tetragonal AgSe in I4/m, tetragonal, +2.4% uniaxial strain along [001], other dimensions held by HSE06 → N(E) within ~0.2 eV of EF 0.290 states/eV per atom
orthorhombic Al₅Ag₃ in Pmmm, orthorhombic, on the lattice of Ag3Sn5 by HSE06 → calculated band gap 0.00 eV